DFT results

alpha-Ta2C (P-3m1) by SCAN → mean density of states in a window of roughly ±0.2 eV centred on EF 0.221 states/eV per atom, Fermi-surface average of vF 4.989 10⁵ m/s
As3 Ga8 Sb5 (No. 160) by DFT-PBEsol → V/N 26.4 Å³ per atom
Ni4 Rh1 (No. 139) by DFT-r2SCAN (remark: without LO-TO splitting) → highest Γ-point phonon frequency 284 1/cm
C4H5N3O5 (No. 2), -1.5% biaxial strain parallel to (001) by HSE06+D3 → calculated bandgap energy 3.74 eV
F6 In1 Mn1 V1 (No. 149), under uniaxial strain of -3.6% in the [11-20] direction by PBEsol+DMFT → largest long-lived d-shell local moment in the paramagnetic state 4.911 Bohr magnetons, largest equal-time local magnetic moment of any d shell 4.920 Bohr magnetons
Kr (P63/mmc) by DFT (LDA) → lowest photon energy hν with α ≥ 10 μm⁻¹ 7.587 eV, reflectance at 589 nm 5.262 %, optical constant n at 589 nm 1.595, extinction coefficient k at 589 nm 0.000, optical constant n at 193 nm 1.810, extinction coefficient k at 193 nm 0.000; vs experiment: Kr (solid, Fm-3m): refractive index = 1.346 (at 546.1 nm, solid at the triple point)
Hf2 Li1 O6 Sc1 (No. 146) by GW (G₀W₀@PBEsol) → calculated bandgap energy 6.85 eV
PuRh3 (Pm-3m), +3% biaxial strain in the (110) plane, other dimensions held by DFT-HSE06 (remark: doubtful: the cells may be in different spin or electronic states, so their differences needn't come from the stated change) → mean density of states in a window of roughly ±0.2 eV centred on EF 1.008 states/eV per atom, Fermi-surface average of vF 3.378 10⁵ m/s
Ba2 O6 Sn1 Ta1 (No. 123) by DFT-HSE06 → V/N 14.5 Å³ per atom
Cu2 Dy1 Si2 (No. 139) by DFT-PBEsol (remark: doubtful) → mean density of states in a window of roughly ±0.2 eV centred on EF 1.611 states/eV per atom
La3 Ni1 Rh2 Sn3 (No. 189) by DFT (LDA) → mean density of states in a window of roughly ±0.2 eV centred on EF 0.568 states/eV per atom
Mo3 Se8 W1 (No. 187), -1% biaxial strain parallel to (0001) by M06-SX → calculated bandgap energy 1.63 eV
Ba4 N2 S1 (No. 227) by DFT-r2SCAN → density 4.620 g/cm^3, average nearest-neighbor distance ⟨dNN⟩ 2.835 Å, length of lattice vector a 12.05 Å, average N-site bond length (6 nearest neighbors) 2.807 Å
Hf1 Te6 Ti2 (No. 163) by BEEF-vdW → V/N 29.6 Å³ per atom
C48H20Cl4 (P-1) by HSE06+D3(BJ) → calculated smallest valence-to-conduction band gap at the same k-point 2.769 eV, directionally averaged hole effective mass (harmonic mean) 5.094 m_0
Al1 Cd2 In3 O8 (No. 166) by DFT-HSE06 → formation enthalpy -1.73 eV per atom
As1 Br1 Te1 (No. 156) by DFT (LDA) → calculated bandgap energy 0.89 eV
Mo5 Nb2 (No. 166) by DFT-PBEsol → reflectance at 589 nm 61.31 %, optical constant n at 589 nm 3.910, extinction coefficient k at 589 nm 4.039, optical constant n at 193 nm 0.864, extinction coefficient k at 193 nm 3.139
TaVSn2Se8 (P-1) by rVV10 → V/N 25.0 Å³ per atom
C14H20MnN2O10 (P-1) by vdW-DF2 → magnetic moment per atom 0.11 μ_B/atom
Pt7 Rh2 (No. 69), at the lattice parameters of Co2Pt7 by PBEsol+DMFT → largest long-lived d-shell local moment in the paramagnetic state 0.257 Bohr magnetons, largest equal-time local magnetic moment of any d shell 1.296 Bohr magnetons, quasiparticle mass renormalization 1.096
C2 Ta1 Zr1 (No. 12) by DFT (LDA) → mean density of states in a window of roughly ±0.4 eV centred on EF 0.277 states/eV per atom
C16H30Si2 (No. 2), under 1.5 GPa by DFT-PBEsol (remark: doubtful) → CBM effective mass 4.10 m_0
Ag1 Cl6 Fr1 K1 Sc1 (No. 216) by DFT-HSE06 → formation enthalpy -1.90 eV per atom
Ca2 La1 Nb1 O6 (No. 12) by DFT-r2SCAN → V/N 14.3 Å³ per atom
Ni1 O7 S2 (No. 2) by DFT-HSE06 → magnetic moment per atom 0.20 μ_B/atom
Hf3NiC (Cmcm) by BEEF-vdW → V/N 16.2 Å³ per atom
Al1 Co1 F6 (No. 148) by DFT-r2SCAN (remark: doubtful: the average over energy may be far from the value at the Fermi level itself, and can even change the other way) → mean density of states in a window of roughly ±0.2 eV centred on EF 0.643 states/eV per atom
Fe1 Mn1 (No. 67) by WC → mean density of states in a window of roughly ±0.2 eV centred on EF 1.430 states/eV per atom, Fermi-surface average of vF 2.446 10⁵ m/s, spin polarization around the Fermi energy 43.49 %, maximum site-projected spin moment 2.132 Bohr magnetons
Cd2 P1 Sb3 Sn2 (No. 5), +1.2% biaxial strain parallel to (001) by DFT-HSE06 → calculated smallest valence-to-conduction band gap at the same k-point 0.241 eV
O2 Se2 Sr2 Zr1 (No. 139), at the lattice parameters of Sr2ZrO2S2 by DFT-HSE06 → average nearest-neighbor distance ⟨dNN⟩ 2.478 Å, Se-site bond distance averaged over the first neighbor shell 2.662 Å
La2 O2 Sn1 (No. 139) by AM05 → mean density of states in a window of roughly ±0.2 eV centred on EF 0.436 states/eV per atom